We ran MS0 on TaMn4Pt [F-43m] (remark: doubtful: the average over energy may be far from the value at the Fermi level itself, and can even change the other way) and found that its density of states within about 0.2 eV of the Fermi level is 1.320 states/eV per atom. We ran r²SCAN on Sr4Pt [P2/m] and found that its formation energy is -0.46 eV/atom.